DFT results

Crystal; Case; Method; Hirshfeld charge on Te [e]; Hirshfeld group charge of NHMe [e]; NMeEt ligand charge (Hirshfeld) [e]; Hirshfeld ρ_s(Te); Hirshfeld α−β population summed over the NHMe ligand; NEtMe spin population (Hirshfeld)
gaseous Te(NHMe)(NEtMe)⁻; doublet, anion of: (ethylmethylamido)(methylamido)tellurium; ωB97X-D3(BJ); -0.13; -0.37; -0.49; 0.50; 0.25; 0.26